Computed values

Task: estimate the PBE result for P on the Ge site (next to 4 Pb) in SnPb2CGe2 [No. 156] (x_P = 12.5%).
Answer: DOS within ~0.4 eV of E_F 0.244 states/eV per atom

Task: estimate the r2SCAN result for an atomically thin sheet of InFe3O4Cl4 (remark: not the ground state; doubtful).
Answer: DOS within ~0.4 eV of E_F 0.181 states/eV per atom and spin polarisation near the Fermi level -43.89 %

Q: What does PBEsol give for N substituting for O in IrO2 [P42/mnm] (1 in 16)?
A: The DOS within ~0.4 eV of E_F is 0.454 states/eV per atom.

Q: What does PBE give for Mn on the Fe site in B2 iron rhodium (x_Mn = 25%) (remark: doubtful)?
A: The DOS within ~0.4 eV of E_F is 0.794 states/eV per atom.

Task: estimate the PBE result for Ta on the Zr site (site 3 of 4) in HfZrN2 (hafnium zirconium nitride) [No. 156] (x_Ta = 25%).
Answer: DOS within ~0.4 eV of E_F 0.265 states/eV per atom

Task: estimate the PBE result for CoNi3Si8 (cobalt nickel silicide) [No. 47].
Answer: DOS within ~0.4 eV of E_F 0.188 states/eV per atom

Task: estimate the PBE result for PtNi3Si4 (platinum nickel silicide) [No. 6] (-1.2% biaxial strain in the (010) plane, indexed on the ordered cell).
Answer: DOS within ~0.4 eV of E_F 0.288 states/eV per atom

Task: estimate the r2SCAN result for SrCu4As2 [R-3m].
Answer: DOS within ~0.4 eV of E_F 0.200 states/eV per atom

Q: What does rVV10 give for a neutral C interstitial in Au [Fm-3m] (27-atom cell) (remark: doubtful: the k-mesh, or the interpolation on it, may be too coarse)?
A: The DOS within ~0.4 eV of E_F is 0.347 states/eV per atom.

Q: What does rev-vdW-DF2 give for neutral antisite Te on the Pt sublattice in PtMoSe3Te [No. 156] (supercell of 24 atoms)?
A: The DOS within ~0.4 eV of E_F is 0.441 states/eV per atom.

Task: estimate the PBE result for Al on the Ge site (next to 4 Ge) in SiGe5C2 [No. 111] (site fraction 1/20).
Answer: DOS within ~0.4 eV of E_F 0.183 states/eV per atom

Task: estimate the WC result for Li6CdTl5 [P3m1].
Answer: DOS within ~0.4 eV of E_F 0.353 states/eV per atom

Q: What does PBE give for Te on the P site in Cu2HfP2 (copper hafnium phosphide) [No. 164] (site fraction 1/12)?
A: The DOS within ~0.4 eV of E_F is 0.186 states/eV per atom.

Task: estimate the PBEsol result for Mg on the In site in Zr2InC (zirconium indium carbide) [No. 194] (ε_biaxial = -3%, strain plane (0001) in the ordered-cell basis, Mg doping level 25%).
Answer: DOS within ~0.4 eV of E_F 0.492 states/eV per atom

Task: estimate the r2SCAN result for diamond cubic tin.
Answer: DOS within ~0.4 eV of E_F 0.060 states/eV per atom

Q: What does r2SCAN+D3(BJ) give for Bi3Se4 [R-3m]?
A: The DOS within ~0.4 eV of E_F is 0.326 states/eV per atom.

Task: estimate the PBE result for a neutral Ta-site vacancy in TaNbN (tantalum niobium nitride) [No. 156] (supercell of 27 atoms).
Answer: DOS within ~0.4 eV of E_F 0.454 states/eV per atom

Q: What does PBE give for Pt2Bi3Sb (platinum bismuth antimonide) [No. 148]?
A: The DOS within ~0.4 eV of E_F is 0.300 states/eV per atom.

Task: estimate the PBE+D3(BJ) result for Br on the S site (site 1 of 4) in Mo3ReS8 (molybdenum rhenium sulfide) [No. 25] (x_Br = 3.12%).
Answer: DOS within ~0.4 eV of E_F 0.308 states/eV per atom

Task: estimate the r2SCAN result for Hf2Zr2N3 (hafnium zirconium nitride) [No. 160] (remark: doubtful).
Answer: DOS within ~0.4 eV of E_F 0.422 states/eV per atom

Task: estimate the r2SCAN result for HfZrS2Te2 [No. 6].
Answer: DOS within ~0.4 eV of E_F 0.126 states/eV per atom

Q: What does PBE give for Hf3Si3P8 [Imm2]?
A: The DOS within ~0.4 eV of E_F is 0.322 states/eV per atom.

Task: estimate the optB88-vdW result for Pt on the Ir site in A15 Ti3Ir (site fraction 1/8).
Answer: DOS within ~0.4 eV of E_F 1.267 states/eV per atom

Task: estimate the PBE result for EuAgAs (europium silver arsenide) [No. 194] (remark: doubtful).
Answer: DOS within ~0.4 eV of E_F 1.011 states/eV per atom and spin polarisation near the Fermi level 84.24 %

Q: What does PBEsol give for a sheet of C2As2Te?
A: The DOS within ~0.4 eV of E_F is 0.234 states/eV per atom.

Task: estimate the optB88-vdW result for As on the O site (next to 2 Rh and 1 Ru) in RuRhO4 (ruthenium rhodium oxide) [No. 14] (x_As = 6.25%).
Answer: DOS within ~0.4 eV of E_F 0.583 states/eV per atom

Task: estimate the r2SCAN+D3(BJ) result for SnNbVS6 [Cm].
Answer: DOS within ~0.4 eV of E_F 0.317 states/eV per atom, spin polarisation near the Fermi level 34.89 % and max. atomic spin moment m_s 1.247 μB

Task: estimate the GFN1-xTB (tight binding) result for an atomically thin sheet of NbWS4 (niobium tungsten sulfide).
Answer: DOS within ~0.4 eV of E_F 0.567 states/eV per atom

Q: What does PBE give for a neutral Pd interstitial in RuPdSi4 [R-3m] (24-atom cell)?
A: The DOS within ~0.4 eV of E_F is 0.301 states/eV per atom.

Task: estimate the rVV10 result for Sn2Si5 (tin silicide) [No. 160].
Answer: DOS within ~0.4 eV of E_F 0.064 states/eV per atom

Task: estimate the r2SCAN result for B on the C site (site 3 of 3) in Si6C5Ge [No. 25] (x_B = 10%).
Answer: DOS within ~0.4 eV of E_F 0.040 states/eV per atom

Task: estimate the PBE result for As on the Pb site in TaPbSe2 (tantalum lead selenide) [No. 187] (x_As = 11.1%).
Answer: DOS within ~0.4 eV of E_F 0.375 states/eV per atom